First-principles data

With DFT-PBEsol, we obtain for trigonal MgAl2Si2 (P-3m1, #164) a line resistivity at 8 nm linewidth and 300 K (square cross-section) of 82.1 uOhm cm. With hybrid DFT (HSE06), we obtain for LiCrSe2 (I41/amd) a theoretical bandgap of 0.00 eV.